Q: What does MACE-MPA-0 (machine-learned potential) give for Sc₄P₃Se [Pm3̄m, no. 221]?
A: The bulk modulus is 96 GPa.